Simulation summary

1. Cu2ZnGaTe4 (Fmm2): MACE-MPA-0 (machine-learned potential) mean atomic volume 28 Å^3/atom
2. CaZnGe2O6 (R-3): mTASK average electron effective mass 0.45 m_0